Within rev-vdW-DF2, N2 on Ru(0001) with 9.8 preadsorbed NH per nm² (supercell area of 1.02 nm²) (remark: the layer rearranges into a higher form than its reference, and a lower one may exist) is found to have a closest N(ads)–Ru(surf) contact of 1.95 Å and a N–N bond distance in the adsorbate of 1.13 Å.